DFT results

Crystal & Symmetry & Theory & Remark & Mixing energy relative to YCuSi and ScCuSi in the P63/mmc structure [meV per atom] \\
\hline
orthorhombic YScCu$_2$Si$_2$ & Imm2, No. 44 & DFT-PBEsol & doubtful: the cell and its end members may not have kept one structure & 25 \\